{"compound": "FeCo2NiB2 (iron cobalt nickel boride)", "space_group": "No. 8", "system": "neutral Fe monovacancy, 36-atom simulation cell", "method": "PBEsol", "average outward breathing displacement of the defect's nearest neighbours [Å]": -0.036, "greatest distance moved by any host atom [Å]": 0.083}